Simulation summary

formula	system	functional	remark	result
a-In-Zn-O (cation ratio In:Zn = 2:1)	O atom (neighbours Zn at 2.03 Å (which has 4 O), In at 2.14 Å (5 O), In at 2.25 Å (6 O), In at 2.29 Å (6 O); 2.67 Å from the defect) at an O vacancy (charge 0; the missing O was bonded to 3 In and 1 Zn; nearest metals In at 1.7 Å, In at 2.2 Å, Zn at 2.3 Å, In at 2.7 Å and Zn at 3.4 Å)	LAK with a full core hole on r2SCAN geometries	such values missed their lab check; a learned potential made the glass; it may ionize in a larger cell	shift of the onset of the O K-edge absorption (relative to the same atom without the defect) 0.01 eV; shift of the centroid of the O K-edge absorption (relative to the same atom without the defect) -0.31 eV
amorphous In-Ga-Zn oxide (In:Ga:Zn = 3:1:1)	O atom (neighbours Ga at 1.81 Å (which has 4 O), Zn at 1.99 Å (4 O), In at 2.17 Å (5 O); 2.47 Å from the defect) at an O vacancy (charge +2; the missing O was bonded to 2 In, 1 Ga and 1 Zn; nearest metals Zn at 2.3 Å, In at 2.5 Å, In at 2.7 Å, Ga at 2.9 Å and In at 3.1 Å)	r2SCAN with a full core hole	such values missed their lab check; a learned potential made the glass	shift of the onset of the O K-edge absorption (relative to the same atom without the defect) -0.12 eV; shift of the centroid of the O K-edge absorption (relative to the same atom without the defect) -0.10 eV
amorphous InGaZnO_x (In/Ga/Zn molar ratio 4/2/3)	O atom (of a hydroxyl; neighbours Ga at 1.89 Å (which has 5 O), Zn at 1.93 Å (4 O); H at 0.995 Å; 0.99 Å from the defect) at interstitial H (charge +1; as a hydroxyl; nearest metals Ga at 2.3 Å, Zn at 2.4 Å, Ga at 2.8 Å, In at 3.1 Å and Zn at 3.2 Å)	r2SCAN with a full core hole	such values missed their lab check; a learned potential made the glass	shift of the onset of the O K-edge absorption (relative to the same atom without the defect) 1.30 eV; shift of the centroid of the O K-edge absorption (relative to the same atom without the defect) 0.70 eV
amorphous InGaZnO_x (In/Ga/Zn molar ratio 2/3/1)	O atom (neighbours Ga at 1.85 Å (which has 4 O), Ga at 1.91 Å (4 O), In at 2.29 Å (5 O); 1.82 Å from the defect) at an O vacancy (charge +2; the missing O was bonded to 1 In, 2 Ga and 1 Zn; nearest metals Ga at 1.9 Å, Ga at 2.2 Å, Zn at 2.3 Å, In at 2.7 Å and Ga at 3.0 Å)	r2SCAN with a full core hole	such values missed their lab check; a learned potential made the glass	shift of the onset of the O K-edge absorption (relative to the same atom without the defect) 0.12 eV; shift of the centroid of the O K-edge absorption (relative to the same atom without the defect) -0.16 eV
amorphous InGaZnO4 with a low mass density of 4.75 g cm⁻³	O atom (neighbours Zn at 1.98 Å (which has 4 O), In at 2.10 Å (4 O), Zn at 2.11 Å (4 O), In at 2.17 Å (5 O); 2.49 Å from the defect) at an O vacancy (charge +2; the missing O was bonded to 1 In, 1 Ga and 1 Zn; nearest metals Ga at 2.1 Å, In at 2.5 Å, Zn at 2.5 Å, In at 3.3 Å and Ga at 3.4 Å)	r2SCAN with a full core hole	such values missed their lab check; a learned potential made the glass	shift of the onset of the O K-edge absorption (relative to the same atom without the defect) 0.07 eV; shift of the centroid of the O K-edge absorption (relative to the same atom without the defect) -0.35 eV
a-In-Ga-O (cation ratio In:Ga = 1:2)	O atom (neighbours Ga at 1.88 Å (which has 5 O), Ga at 2.08 Å (5 O), In at 2.17 Å (5 O), In at 2.34 Å (5 O); 1.56 Å from the defect) at an O vacancy (charge +2; the missing O was bonded to 2 In and 1 Ga; nearest metals Ga at 2.0 Å, In at 2.1 Å, In at 2.5 Å, In at 3.0 Å and In at 3.2 Å)	LAK with a full core hole on r2SCAN geometries	such values missed their lab check; a learned potential made the glass	shift of the onset of the O K-edge absorption (relative to the same atom without the defect) 0.21 eV; shift of the centroid of the O K-edge absorption (relative to the same atom without the defect) -0.07 eV
amorphous In-Ga-Zn oxide (In:Ga:Zn = 2:1:3)	O atom (neighbours Zn at 1.91 Å (which has 4 O), In at 2.06 Å (5 O), In at 2.14 Å (4 O); 3.15 Å from the defect) at an O vacancy (charge 0; the missing O was bonded to 1 In and 3 Zn; nearest metals In at 1.4 Å, Zn at 1.9 Å, Zn at 2.0 Å, Zn at 2.2 Å and Zn at 3.2 Å)	r2SCAN with half a core hole	such values missed their lab check; a learned potential made the glass	shift of the onset of the O K-edge absorption (relative to the same atom without the defect) -0.80 eV; shift of the centroid of the O K-edge absorption (relative to the same atom without the defect) -0.08 eV
amorphous In-Zn oxide (In:Zn = 1:1)	O atom (of those within 4 Å) whose 1s level changes most at an O vacancy (charge 0)	r2SCAN with a full core hole	such values missed their lab check; a learned potential made the glass; some sites may ionize in a larger cell; some sites aren't minima in HSE06; some sites include a lasting rearrangement of the glass	shift of the onset of the O K-edge absorption (relative to the same atom without the defect, mean over the 10 sites where it's bonded to 2 In and 2 Zn) -0.22 eV; shift of the onset of the O K-edge absorption (relative to the same atom without the defect, mean over the 3 sites where it's bonded to 3 In and 1 Zn) -0.25 eV; shift of the onset of the O K-edge absorption (relative to the same atom without the defect, mean over the 7 sites where it's bonded to 1 In and 3 Zn) -0.02 eV; shift of the centroid of the O K-edge absorption (relative to the same atom without the defect, mean over 25 sites) -0.05 eV; shift of the centroid of the O K-edge absorption (relative to the same atom without the defect, lowest of 25 sites) -0.27 eV; shift of the centroid of the O K-edge absorption (relative to the same atom without the defect, highest of 25 sites) 0.34 eV